Crystal & Symmetry & measured & Functional & Shear modulus of elasticity [GPa] & Young's modulus [GPa] \\
\hline
triclinic ordered Cr2Se0.5S2.5 & P1, triclinic & - & r²SCAN+rVV10 & 56 & 134 \\
orthorhombic CoZr3C & Cmcm, orthorhombic & - & r2SCAN & 71 & 182 \\
hexagonal Al3OsHo2 & P63/mmc, hexagonal & - & r2SCAN & 74 & 183 \\
MnBr2 & R-3 & - & r²SCAN+U+rVV10 & 11 & 28 \\
FeV(BO3)2 & P312 & - & r²SCAN+U & 95 & 246 \\
orthorhombic OsZr3B4 & Pmmm, orthorhombic & - & r2SCAN & 183.7 & 438 \\
tetragonal CuNi4Co3 & P4/mmm, tetragonal & - & r2SCAN & 88 & 233 \\
triclinic Al12ScNi7Be2Na2O36 & P1, triclinic & - & r2SCAN & 120 & 301 \\
Nb3Fe8Zn & P3m1 & - & r2SCAN & 84 & 214 \\
TiO2 & P42/nmc & TiO2 (phase not stated): Young's modulus = 287 GPa (single crystal); TiO2 (rutile, P42/mnm): shear modulus = 115 GPa (isotropic average) & r2SCAN & 19 & 54 \\
hexagonal Re2Mo6WC9 & P-6m2, hexagonal & - & r2SCAN & 279 & 674 \\
Ti2TcO6 & P21/c & - & r²SCAN+U & 100 & 262 \\